{"compound": "O₆PbSrTe", "space_group": "No. 149", "system": "+3% shear, axes [0001] and [112̄0]", "method": "HSE", "theoretical direct gap Eg,dir [eV]": 3.443}
{"compound": "As₂BeP₂Sn₂Zn", "space_group": "No. 1", "method": "GGA-PBEsol", "formation energy per atom [eV per atom]": -0.18}
{"compound": "AsSc₂Se", "space_group": "No. 123", "method": "GGA-PBEsol", "density of states within about 0.2 eV of the Fermi energy [states/eV per atom]": 0.389, "average Fermi velocity [10⁵ m/s]": 6.287, "polycrystalline shear modulus in the Voigt-Reuss-Hill approximation [GPa]": 58.78, "E_Hill [GPa]": 145.7, "elastic tensor component C11 [GPa]": 165.4, "elastic tensor component C12 [GPa]": 85.53}
{"compound": "PbS₂Se₂Sn₅Te₂", "space_group": "No. 38", "method": "HSE", "mean atomic volume [Å³ per atom]": 28.9}